Computed values

According to r2SCAN, Y4Ni4Ga (C2/m) has a V/N of 19.2 Å³ per atom.